When SrAl2GeO6 in #149 is calculated with r²SCAN, the mass density is 4.18 g/cm3 and the energy of cohesion is 5.84 eV atom⁻¹.
We ran r²SCAN on a (01-11)-oriented Sc2O2S surface in #164 and found that its specific surface energy is 0.78 J/m².
When rock-salt MgTe is calculated with r²SCAN+rVV10, the magnetic moment is 0.00 μB/atom.
When Pb2Nb2O7 in #46 is calculated with a learned potential, on a structure that the potential relaxed and DFT didn't, the volume after relaxation with a machine-learning interatomic potential instead of DFT is 13.89 Å³/atom, the MLIP formation energy (MLIP-relaxed structure, no DFT relaxation) is -2.262 eV atom⁻¹ and the MLP-predicted formation energy with respect to competing phases for a structure relaxed by the MLP only, without DFT is 55 meV atom⁻¹.
When Hf2Nb9Tc in #25 is calculated with r²SCAN, the calculated VBM–CBM gap is 0.00 eV.
When WB6O12 in #148 is calculated with r²SCAN, the formation energy per atom is -2.42 eV atom⁻¹.
When the (100) surface of ZnGa2GeN4 in Pmc21 is calculated with r²SCAN, the specific surface energy is 1.91 J/m².
We ran r²SCAN+U, with HSE06's ε∞ on AlCrV2O8 in P-1 and found that its static εr is 24.2.
We ran r²SCAN+U on Mg2VO3 in #164 (remark: without scattering by spins) and found that its κL along a at 300 K (BTE, r2SCAN+U) is 31.04 W/m·K, its lattice thermal conductivity along the b axis at 300 K (BTE, r2SCAN+U) is 31.04 W/m·K, its r²SCAN+U Boltzmann transport lattice thermal conductivity κ_lat along [001] at 300 K is 22.47 W/m·K, its maximum directional κL at 300 K from the r2SCAN+U phonon Boltzmann transport equation is 31.04 W/m·K and its directionally averaged isotopically pure lattice thermal conductivity κ_lat at 300 K from the Boltzmann transport equation with r²SCAN+U is 30.22 W/m·K.
When CsDySiS4 in #19 is calculated with r²SCAN+rVV10, the formation energy per atom is -1.69 eV atom⁻¹.
We ran r²SCAN on BeSi3As2 in #119 (temperature: 300) and found that its LTC in the direction of easiest heat flow at 300 K from the phonon Boltzmann equation at the r2SCAN level is 85.60 W/m·K, its directionally averaged lattice thermal conductivity κl at 300 K for a monoisotopic composition (Peierls–Boltzmann equation, r2SCAN) is 75.52 W/m·K, its four-phonon scattering fraction for heat-carrying modes at 300 K from the Boltzmann transport equation with r2SCAN is 7.0 %, its phonon mean free path at 50% cumulative lattice thermal conductivity at 300 K (BTE, r2SCAN) is 215.8 nm, its lattice contribution to the thermal conductivity along a at 300 K (Boltzmann transport, r2SCAN functional) is 85.60 W/m·K and its κL along b at 300 K (r2SCAN, phonon BTE) is 85.60 W/m·K.
When PbFCl-type TbOCl is calculated with r²SCAN, the cell volume per atom is 17.0 Å³/atom.
When LaAg4Zn4In4 in #140 is calculated with r²SCAN, the cell volume per atom is 20.2 Å³/atom.
We ran r²SCAN on the (10-10) surface of GeS in P63mc (remark: perhaps lowered by a distortion) and found that its specific surface energy is 0.12 J/m².
When Sc3TiTa2 in #99 is calculated with r²SCAN, the cell volume per atom is 21.5 Å³/atom.
When CoAlSi in #41 is calculated with r²SCAN, the magnetic moment is 0.00 μB/atom.